First-principles data

compound & space group & method & density of states within about 0.4 eV of the Fermi energy [states/eV per atom] \\
\hline
Sn2Te3S & R-3m & DFT-PBEsol & 0.516 \\